We ran r2SCAN meta-GGA on a dilute F solute in Hf4Zr3N8 (C2/m) and found that its solution energy of F on the N site is -2.15 eV, its enthalpy of solution of F substituting for N at the solubility limit is 2.46 eV and its volume change per F atom substituting for N is 3.3 Å3.
When a dilute F solute in N₂Ti₃Zn (P6₃/mmc) is calculated with r2SCAN meta-GGA, the solution energy of F on the N site is -2.58 eV, the enthalpy of solution of F substituting for N at the solubility limit is 2.11 eV and the volume change per F atom substituting for N is 1.0 Å3.
When a dilute F solute in N₈Zr₇ (P-1) is calculated with r2SCAN meta-GGA, the solution energy of F on the N site is -2.53 eV, the enthalpy of solution of F substituting for N at the solubility limit is 2.09 eV and the volume change per F atom substituting for N is 3.3 Å3.
We ran r2SCAN meta-GGA on a dilute F solute in ditungsten trinitride (W₂N₃) (Cm) and found that its solution energy of F on the N site is -1.51 eV, its enthalpy of solution of F substituting for N at the solubility limit is 1.85 eV and its volume change per F atom substituting for N is 1.4 Å3.
We ran r2SCAN meta-GGA on a dilute F solute in NSiTi₂ (P6₃/mmc) and found that its solution energy of F on the N site is -1.39 eV, its enthalpy of solution of F substituting for N at the solubility limit is 3.07 eV and its volume change per F atom substituting for N is 3.3 Å3.
When a dilute F solute in ordered Zr₀.₁₂₅Ti₀.₈₇₅N (Fm-3m) is calculated with DFT (PBEsol), the solution energy of F on the N site is -3.31 eV, the enthalpy of solution of F substituting for N at the solubility limit is 1.06 eV and the volume change per F atom substituting for N is 4.9 Å3.